DFT results

methylated a-SiO2 (SiOCH model) with 2.8 Si-CH3 and 1.4 OH per nm², (ethylcyclopentadienyl)(pyrrolyl)ruthenium adsorbed, 1.45 nm² cell / r2SCAN+rVV10 (remark: one patch of a glass that a learned potential made; the slab may have a lower form) / shortest distance from the molecule's N to the surface's H 1.65 Å / net Bader charge of the adsorbed molecule 0.07 e